When Nd-substituted rutile TiO₂ with interstitial hydrogen (16-f.u. supercell, 1 Nd_Ti, 1 H_i) (minimum-energy configuration among those tried, relaxed to σ = 0, SG P1, ideal rutile axes a ≤ b, one domain, 0 K, constant strain) is calculated with DFT-PBEsol (remark: the same calculation in r2SCAN+rVV10 missed its lab check; the rutile cell is partly reconstructed; the rutile cell can't hold a distortion that may lower it; the cell is polar, so this may be a frozen ferroelectric's response; undoped rutile TiO2 comes out much too soft), the average static dielectric constant is 184, the static relative permittivity along the a axis is 126, the static ε_r along b is 160 and the ε_c(0) is 267.
When ZrO₂:(Mg,Mo) in the polar Pca2₁ phase, on 6.25% and 6.25% of cation sites respectively (no applied stress, one SQS realization with cell contents Zr₂₈Mg₂Mo₂O₆₄) is calculated with DFT (LDA), the average low-frequency dielectric constant at constant strain is 26.2, the ε_11^S (static, a = long axis) is 22.2, the b-axis static k value at fixed strain is 28.0 and the ε_33^S (static, polar axis c) is 28.4.
We ran DFT (LDA) on (Gd, H) co-doped anatase TiO₂ (1 Gd_Ti + 1 H_i in 16 f.u.) (most stable of the configurations tested, unstressed P1 structure, axes as in ideal anatase with a ≤ b, single-domain constant-strain values at 0 K) (remark: the same calculation in r2SCAN+rVV10 missed its lab check; functionals disagree on whether it's polar; the cell is polar, so this may be a frozen ferroelectric's response) and found that its average static dielectric constant is 43.0, its static relative permittivity along the a axis is 46.5, its static ε_r along b is 55.4 and its ε_c(0) is 27.2.
When monoclinic Hf₀.₅Zr₀.₅O₂, space group P21/c, with Sn substituted on 6.25% of the cation sublattice (epitaxially strained to the (111) plane of the polar phase at -2% biaxial strain, in its own lowest-energy orientation, single Hf₁₅Zr₁₅Sn₂O₆₄ SQS) is calculated with DFT (LDA) (remark: not checked against measurements; the monoclinic phase is strongly distorted), the average low-frequency dielectric constant at constant strain is 21.1, the clamped out-of-plane static permittivity, long axis ≈55° and twofold axis ≈55° from the film normal, normal within its acute angle is 20.3, the ⟨ε_∞⟩ is 5.11, the lowest principal static dielectric constant at constant strain is 15.8, the intermediate principal static κ at fixed strain is 20.5 and the largest principal static dielectric constant at fixed strain is 26.9.
When (Na, Nb) co-substituted perovskite BaTiO₃ (1 Na on Ba sites and 1 Nb on Ti sites per 8 formula units) (one stress-free quasi-random supercell, space group: R3m, pseudocubic axes: a ≤ b ≤ c, single domain, temperature: 0 K, strain: fixed) is calculated with DFT-PBEsol (remark: the same calculation in r2SCAN+rVV10 missed its lab check; the cell is polar, so this may be a frozen ferroelectric's response), the average static dielectric constant is 71.4, the static relative permittivity along the a axis is 71.4, the static ε_r along b is 71.4 and the ε_c(0) is 71.4.
When perovskite-phase BaZrO₃ with 2 neodymium substituted for barium and 1 barium vacancy for every 8 formula units (lowest-energy ordering among those sampled, stress-free, SG Pmm2, pseudocubic lattice parameters a ≤ b ≤ c, single domain at 0 K under clamped (fixed-strain) conditions) is calculated with r2SCAN+rVV10 with PBEsol's Born charges and ε∞ (remark: this method missed its lab check; the cell is polar, so this may be a frozen ferroelectric's response), the average static dielectric constant is 35.7, the static relative permittivity along the a axis is 32.8, the static ε_r along b is 33.3 and the ε_c(0) is 41.1.
We ran r2SCAN+rVV10 with PBEsol's Born charges and ε∞ on 1 Hf_Mg + 1 V_Mg in 16-formula-unit rock-salt MgO (lowest-energy ordering found, zero-stress cell, space group I4/mmm, pseudocubic lattice parameters a ≤ b ≤ c, single domain at 0 K under fixed strain) (remark: this method missed its lab check; r2SCAN+rVV10 misses the rise in permittivity seen in real (Be,Mg)O films) and found that its average static dielectric constant is 10.9, its static relative permittivity along the a axis is 10.8, its static ε_r along b is 10.8 and its ε_c(0) is 11.3.
When HfO₂ in the tetragonal P42/nmc phase with Se at an anion-site fraction of 3.12% (no external stress, supercell composition Hf₃₂O₆₂Se₂) is calculated with DFT-HSE06 (remark: the same calculation in r2SCAN+rVV10 missed its lab check; the tetragonal cell is distorted, and is tetragonal only on average), the average low-frequency dielectric constant at constant strain is 26.2, the lowest principal static dielectric constant at constant strain is 19.0, the intermediate principal static κ at fixed strain is 27.6 and the largest principal static dielectric constant at fixed strain is 32.0.
We ran r2SCAN+rVV10 on HfO₂ (monoclinic, P21/c) with anion-site fractions of 3.12% N and 3.12% H (no external stress, supercell composition Hf₃₂O₆₀N₂H₂) and found that its average low-frequency dielectric constant at constant strain is 17.1, its lowest principal static dielectric constant at constant strain is 14.5, its intermediate principal static κ at fixed strain is 18.0 and its largest principal static dielectric constant at fixed strain is 18.7.
We ran DFT-HSE06 on aluminum and chlorine co-doped monoclinic ZrO₂ (P21/c) with cation-site and anion-site dopant fractions of 6.25% and 3.12% respectively (no applied stress, one SQS realization with cell contents Zr₃₀Al₂O₆₂Cl₂) and found that its average low-frequency dielectric constant at constant strain is 19.2, its lowest principal static dielectric constant at constant strain is 16.6, its intermediate principal static κ at fixed strain is 19.9 and its largest principal static dielectric constant at fixed strain is 21.1.
We ran DFT (LDA) on perovskite BaTiO₃ with 1 Ca substituting for Ti and 1 O vacancy per 8 formula units (stress-free Pm cell, most stable ordering found, pseudocubic frame with a ≤ b ≤ c, single-domain state at 0 K, strain held fixed) (remark: the same calculation in r2SCAN+rVV10 missed its lab check; functionals give different space groups; the cell is polar, so this may be a frozen ferroelectric's response) and found that its average static dielectric constant is 75.0 and its static relative permittivity along the a axis is 173.
When La/Cl co-substituted rutile TiO₂ (1 Ti-site La and 1 O-site Cl per 16 f.u.) (minimum-energy configuration among those tried, relaxed to σ = 0, SG P1, ideal rutile axes a ≤ b, one domain, 0 K, constant strain) is calculated with DFT (LDA) (remark: the same calculation in r2SCAN+rVV10 missed its lab check; the rutile cell can't hold a distortion that may lower it; functionals disagree on whether it's polar; the cell is polar, so this may be a frozen ferroelectric's response; undoped rutile TiO2 comes out much too soft), the average static dielectric constant is 93.6, the static relative permittivity along the a axis is 87.6, the static ε_r along b is 89.4 and the ε_c(0) is 104.
We ran DFT-r2SCAN on Hf₀.₅Zr₀.₅O₂ with the monoclinic P21/c structure, K acceptors on 6.25% of the cation sublattice, O-site vacancies (4.69%) providing charge compensation (no applied stress, one SQS realization with cell contents Hf₁₅Zr₁₅K₂O₆₁) and found that its average low-frequency dielectric constant at constant strain is 18.4, its lowest principal static dielectric constant at constant strain is 15.8, its intermediate principal static κ at fixed strain is 19.6 and its largest principal static dielectric constant at fixed strain is 19.8.
When (Al, F) co-substituted perovskite BaZrO₃ (1 Al on Zr sites and 1 F on O sites per 8 formula units) (stress-free P4 cell, most stable ordering found, pseudocubic frame with a ≤ b ≤ c, single-domain state at 0 K, strain held fixed) is calculated with r2SCAN+rVV10 with PBEsol's Born charges and ε∞ (remark: this method missed its lab check; its symmetry isn't settled), the average static dielectric constant is 40.9, the static relative permittivity along the a axis is 39.2, the static ε_r along b is 39.2 and the ε_c(0) is 44.3.
When tetragonal (P42/nmc) HfO2 with La on 12.5% of the cation sites and Mo on 6.25% of the cation sites (stress-free, one quasi-random Hf26La4Mo2O64 cell) is calculated with DFT-HSE06 (remark: the same calculation in r2SCAN+rVV10 missed its lab check; the tetragonal cell is distorted, and is tetragonal only on average), the average low-frequency dielectric constant at constant strain is 31.2, the lowest principal static dielectric constant at constant strain is 21.3, the intermediate principal static κ at fixed strain is 34.4 and the largest principal static dielectric constant at fixed strain is 37.9.
We ran DFT-HSE06 on monoclinic (P21/c) Hf0.5Zr0.5O2 with Al on 6.25% of the cation sites and F on 3.12% of the anion sites (stress-free, one quasi-random Hf15Zr15Al2O62F2 cell) and found that its average low-frequency dielectric constant at constant strain is 17.9, its lowest principal static dielectric constant at constant strain is 15.2, its intermediate principal static κ at fixed strain is 19.1 and its largest principal static dielectric constant at fixed strain is 19.5.